Computed values

wurtzite ZnO (P63mc), Tc on Zn's site, charge +2, spin 1/2, about Cs symmetry, nucleus: Zn with 4 O at 1.91 to 2.19 Å, 3.02 Å from the atom with the most spin / HSE06 (remark: the ground state is unsure; the isotropic part lacks core polarization) / ⁶⁷Zn principal hyperfine coupling constant (smallest in magnitude) 16.4 MHz / intermediate-magnitude principal value of the ⁶⁷Zn hyperfine tensor 16.6 MHz / ⁶⁷Zn principal hyperfine coupling constant (largest in magnitude) 17.9 MHz